DFT results

Q: What does PBEsol ΔSCF on r²SCAN+rVV10 geometries give for an N atom (bonded to 2 C and W, and to Ti of the surface) of intact adsorbed W(NtBu)2(NMe2)2 on bare C54-TiSi2(001) (coverage 0.64 per nm²) (remark: not checked against measurements; the thin slab distorts; the surface is metastable, as it has a lower form; partly dissociated, with a bond stretched by over 18%; a bond of the surface opens)?
A: The core-level N 1s binding-energy shift (relative to N bonded to 2 C and W in gaseous W(NtBu)2(NMe2)2, after adding the adsorbate-free surface's work function) is -1.49 eV.

Q: What does r2SCAN give for vacancy-mediated migration of Pd in Ti₂CN [No. 141] (ordered alloy, substitutional on the Ti site, paired with a Ti vacancy) (remark: not checked against measurements)?
A: The solute-vacancy binding energy (positive if they attract) is 0.26 eV.

Q: What does r²SCAN + a Boltzmann size-effect model give for MoCo2B4 [Immm] ((110) top surface, current in that plane and perpendicular to [1-10], single crystal with fully diffuse surfaces) (remark: not checked against measurements; its bulk resistivity comes from a calculation that missed its lab check)?
A: The thin-film resistivity at 295 K (5 nm thick) is 39.5 μΩ cm, the thin-film resistivity at 295 K (10 nm thick) is 28.0 μΩ cm and the thin-film resistivity at 295 K (20 nm thick) is 21.6 μΩ cm.

Q: What does r2SCAN give for GaAlAs₂ (P-4m2) with a substitutional Be concentration of 3.4×10²⁰/cm³ (3.12% of Ga lattice sites) (ordered-alloy model without spin-orbit coupling, periodic arrangement of neutral dopant atoms, undoped bulk r2SCAN cell dimensions) (remark: not checked against measurements)?
A: The number of free holes per dopant is 1.

Q: What does HSE06 give for Ag_Si in zincblende SiGe (an ordered alloy, charge +1, spin 1, about Cs symmetry, nucleus: Si with 4 Ge at 2.38 to 2.40 Å, 6.21 Å from the atom with the most spin, mean of 2 alike)?
A: The net spin on the atom (in its Voronoi cell) is 0.036 electrons, the net s spin on the atom (in its PAW sphere) is 0.001 electrons, the net p spin on the atom (in its PAW sphere) is 0.010 electrons and the net d spin on the atom (in its PAW sphere) is 0.003 electrons.

Task: estimate the r²SCAN+rVV10 result for the reaction H* + H* → H2(g) (recombinative desorption) at two neighbouring top atoms (Ga-H and Ga-H) on H-precovered In₀.₂₅Ga₀.₇₅N(0001) (three out of four top-layer atoms carry H, 1.11 nm² simulation cell) (remark: not checked against measurements; one random arrangement of the alloy).
Answer: reaction energy (to the separated products) 2.27 eV, reaction energy (to the adsorbed products, before desorption) 2.07 eV and desorption energy of the gaseous product 0.20 eV

Q: What does PBEsol ΔSCF on r²SCAN+rVV10 geometries give for a surface Ta atom (bonded to 5 N, and to O of the adsorbate; 0.5 Å below the adsorbate-free surface's top heavy atom) beside reacted SOCl2 (split into OS (on Ta) and 2 × Cl (on Ta)) on clean, distorted cubic TaN(100) surface (coverage = 0.65/nm2) (remark: its lab check passed, but had no case like this; the thin slab distorts; the surface is metastable, as it has a lower form; the slab is probably too thin, so it may be 0.4 eV off; its calibration, in a metal, may not carry over; other products may be lower)?
A: The core-level Ta 4f7/2 binding energy (from the Fermi level, calibrated to one measured line) is 23.88 eV.

Q: What does DD-r²SCAN + one-dimensional multiphonon theory with HSE06 coupling give for Bi on Si's site next to Se on Si's site in diamond cubic Si [Fd-3m] (net spin 0 μB at charge +1 and 1 μB at charge 0) (remark: it has rearranged away from the named sites; from an extrapolated curve; other routes probably dominate; such values missed their lab check badly, and real capture can be far faster)?
A: The direct multiphonon capture cross-section at 300 K (electron capture at charge +1) is 3.5e-15 cm².

Task: estimate the PBEsol + SOC + Landauer transport result for the Σ9 (552)/(-1-12)[1-10] asymmetric tilt grain boundary in bcc Ta (remark: the same calculation in r2SCAN missed its lab check; may depend on the cell's size).
Answer: specific resistance 1.11 fΩ m², mean electron reflection probability (incident from the (552) grain) 65.9 %, mean electron reflection probability (incident from the (-1-12) grain) 66.3 % and Landauer conductance per area 0.5960 ×10¹⁵ S/m²

Q: What does r²SCAN on HSE06 geometries give for Hf_Si–Liᵢ in alpha-quartz silicon(IV) oxide [No. 154] (charge 0, spin 1/2, about C2 symmetry, nucleus: Si with 4 O at 1.60 to 1.63 Å, 3.17 Å from the atom with the most spin, mean of 2 alike) (remark: this charge is never the stable one; the isotropic part lacks core polarization)?
A: The isotropic ²⁹Si hyperfine coupling a is 1.90 MHz and the axial ²⁹Si hyperfine coupling b (A∥ = a + 2b) is 0.23 MHz.

Q: What does rev-vdW-DF2 give for the reaction Al(CH3CH(CH2)CH3)F2* → Al(CH3CH(CH2)CH3)F* + F* on Al-terminated D023-ZrAl3(110)?
A: The Al-F distance in the transition state (breaking bond) is 3.23 Å, the magnitude of the transition state's imaginary frequency (rigid slab) is 83 cm-1, the net Bader charge on the adsorbate in the transition state is -1.45 e and the zero-point correction to the forward barrier is -0.01 eV.

Task: estimate the harmonic transition-state theory on rev-vdW-DF2 result for the reaction IrCl(CO)3* → Ir(CO)3* + Cl* on Al/Ir-terminated IrAl(110) precovered with 15.6 Ir per nm² (1.02 nm² cell) (remark: this method missed its lab check on clean surfaces' barriers; may be too fast, as any rise to the separated fragments isn't counted).
Answer: log10 of the reaction probability per collision from the gas (300 °C) 0.0

Q: What does vdW-DF2 give for Hf(NMe2)4 on the clean Ru(101̄0) surface (not dissociated, surface concentration 1.09E14 cm-2)?
A: The shortest bond from adsorbate Hf to surface Ru is 2.89 Å.

Task: estimate the r2SCAN result for substitutional N on the O site in amorphous In-Zn-O (In:Zn = 1:2) (O site with Zn–O bonds of 1.94 and 2.32 Å and In–O bonds of 2.17 and 2.17 Å before substitution) (remark: a learned potential made the glass; not checked against measurements, and a related check on crystals missed; a single hole may be bound too weakly; one site in one model; includes a lasting rearrangement of the glass).
Answer: effective correlation energy U 0.67 eV

Task: estimate the PBEsol result for substitutional Co on Ni sites at the (011) twin boundary of MnP-type NiSi (A = 0.66 nm² per solute) (remark: not checked against measurements).
Answer: segregation energy from a substitutional site in bulk NiSi (negative if bound) (most stable site) -0.02 eV

Q: What does rev-vdW-DF2//r²SCAN+rVV10 give for the reaction Ti* + F* + Ga(NMe2)3(g) → Ti(NMe2)* + GaF(NMe2)2(g) at a top Ti atom (originally bonded to 4 O and 2 F) on anatase TiO₂(101) covered with 10.3 F per nm² (surface unit cell of 1.16 nm²) (remark: not checked against measurements)?
A: The reaction energy of the ligand's uptake is -0.36 eV.

Task: estimate the RPBE ΔSCF on r²SCAN+rVV10 geometries result for an F atom (bonded to C; one of 6 alike) of intact adsorbed hexafluoroacetylacetone (enol) on Cu(111) (clean surface) (coverage = 1.14/nm2) (remark: not checked against measurements).
Answer: core-level F 1s binding-energy shift (relative to F bonded to C in gaseous Hhfac, a mean over 6 such atoms, after adding the adsorbate-free surface's work function) -2.36 eV

Q: What does r2SCAN give for indium monoarsenide [No. 216] (shear plane (110), shear direction [11̄0], remaining stresses zero)?
A: The true shear stress (at 21% shear strain) is 3.30 GPa, the true shear stress (at 24.5% shear strain) is 3.66 GPa, the true shear stress (at 28% shear strain) is 3.98 GPa, the true shear stress (at 31.5% shear strain) is 4.26 GPa, the true shear stress (at 35% shear strain) is 4.46 GPa and the true shear stress (at 38.5% shear strain) is 4.58 GPa.

Task: estimate the harmonic transition-state theory on optB88-vdW//rev-vdW-DF2 result for Mo(PF₃)₆(ads) → Mo(PF₃)₅(ads) + PF₃(ads) on Si-terminated t-MoSi₂(112) (remark: the same calculation in rev-vdW-DF2 missed its lab check on barriers).
Answer: log10 of the reaction probability per collision from the gas (300 °C) -9.5

Q: What does r2SCAN give for an O atom (bonded to 1 In and 2 Ga; 2.67 Å from the defect) at an O vacancy (charge 0; the missing O was bonded to 1 In and 2 Ga; nearest metals In at 1.5 Å, Ga at 1.8 Å, Ga at 2.5 Å, Ga at 3.0 Å and Ga at 3.6 Å) in a-InGaO (In:Ga = 1:1) (remark: not checked against measurements; a learned potential made the glass; with the core hole its sign may differ)?
A: The initial-state O 1s binding-energy shift (relative to its element's mean in the defect-free film) is 0.21 eV and the initial-state O 1s binding-energy shift (relative to the same atom without the defect) is 0.02 eV.

Q: What does HSE06 give for In on Hf's site near the interface of amorphous HfO2 on amorphous InGaZn4O7 (6.0 Å into the amorphous HfO2 from interface 2, at a site bonded to 6 O) (remark: one site in one model; involves a charge at which the stack's own anions bond to each other; this method missed its lab check)?
A: The effective correlation energy U (charge 0) is -0.79 eV.

Q: What does r2SCAN give for a Zn atom (bonded to 4 O; 3.23 Å from the defect) at an O vacancy (charge 0; the missing O was bonded to 2 Ga and 1 Zn; nearest metals Ga at 1.4 Å, Zn at 1.8 Å, Ga at 2.0 Å, Zn at 3.1 Å and Zn at 3.2 Å) in a-GaZnO (Ga:Zn = 1:1) (remark: not checked against measurements; a learned potential made the glass; with the core hole its sign may differ)?
A: The initial-state Zn 1s binding-energy shift (relative to its element's mean in the defect-free film) is 0.30 eV and the initial-state Zn 1s binding-energy shift (relative to the same atom without the defect) is 0.40 eV.

Q: What does r2SCAN give for an O atom (bonded to 1 In and 2 Ga; 3.26 Å from the defect) at an O vacancy holding one H (charge -1; as H on metal; the missing O was bonded to 3 Ga; nearest metals Ga at 1.5 Å, Ga at 2.1 Å, Ga at 2.4 Å, Ga at 3.7 Å and Ga at 3.8 Å) in a-InGaZnO (In:Ga:Zn = 1:4:1) (remark: such values missed their lab check; a learned potential made the glass; metals trap two of the electrons, and in HSE06 such forms are almost never as stable as charge +1)?
A: The quadrupole coupling C_Q of ¹⁷O is 4.04 MHz and the field-gradient asymmetry η is 0.53.

Task: estimate the r²SCAN-D4/SMD//B3LYP-D4 with no outer waters and a literature proton hydration energy result for [Pt(NH₂OH)(H₂O)₃]2+ = [Pt(NH₂OH)(OH)(H₂O)₂]+ + H+ (aqueous) (ligand, in any protonation state: hydroxylamine) (remark: the same calculation in ωB97M-V/SMD missed its lab check; the method's mean absolute error on like measurements is 4.0 log units).
Answer: pKa at 25 °C -3.4